* Hf3ZrN2 (P-3m1), F dopant on a N site (next to 6 Hf), site fraction 1/12: DFT (PBEsol) energy of substitution 0.78 eV